YAuO2 [P6_3/mmc, no. 194], N dopant on an O site, (0001)-oriented, in-plane biaxial strain of -1.5%, 1 of 16 sites doped; SevenNet-l3i5 (machine-learned potential); substitution energy: 4.07 eV
AlNbO4 [Pbcn, no. 60], Hg dopant on an Al site, 1/8 substitution; r2SCAN (remark: doubtful); substitution energy: 10.15 eV
PdNi [P-6m2, no. 187], Co dopant on a Ni site, 1/18 substitution; r2SCAN (remark: doubtful: it includes the strain energy of another functional's geometry); substitution energy: -0.30 eV
NbMoN2 [P-6m2, no. 187], Sb dopant on a Mo site, 1/9 substitution; MACE-MPA-0 (machine-learned potential); substitution energy: 4.67 eV
W2MoGe2Si4 [Cm, no. 8], Ga dopant on a Si site (next to 2 Ge, 3 Mo, 3 Si and 2 W), 1/12 substitution; r2SCAN (remark: doubtful: it includes the strain energy of another functional's geometry); substitution energy: 0.44 eV
delafossite CuInO2, F dopant on an O site, 1/14 substitution; PBEsol; substitution energy: 0.29 eV
SnSiGe2 [R3m, no. 160], In dopant on a Si site, 1/7 substitution; PET-MAD-S 1.6 (machine-learned potential); substitution energy: -0.30 eV
Sn2GeSi3N8 [Pm, no. 6], Sb dopant on a Si site (site 3 of 3), 1/6 substitution; PBE+D3 (remark: doubtful: it includes the strain energy of another functional's geometry); substitution energy: 5.39 eV
SrMg2Sb2 [P-3m1], Ag substituting for Mg, 1 in 12; PBE+D3(BJ) (remark: doubtful: it includes the strain energy of another functional's geometry); substitution energy: 1.33 eV
MnTe [Cmcm, no. 63], S dopant on a Te site, 1/16 substitution; PBEsol; substitution energy: -0.76 eV
Mo2SeTe3 [P3m1, no. 156], As dopant on a Te site (site 1 of 3), 1/12 substitution; PET-MAD-S 1.6 (machine-learned potential) (remark: doubtful: it includes the strain energy of another functional's geometry); substitution energy: 0.29 eV
B1 PbTe, Sb dopant on a Te site, 1/16 substitution; TPSS; substitution energy: 1.50 eV
HgS [P6_3mc, no. 186], Al dopant on a Hg site (site 2 of 3), 1/18 substitution; PBE; substitution energy: -1.84 eV
Au3Cu [Pm-3m], Li substituting for Cu, 1 in 8; r2SCAN; substitution energy: -1.41 eV
GaAl5N4As2 [P3m1, no. 156], O dopant on a N site (site 1 of 4), 1/16 substitution; PBE (remark: doubtful); substitution energy: -0.91 eV
gray tin (Sn), substitutional Ge, 1/32 substitution; PBE (remark: doubtful); substitution energy: 0.20 eV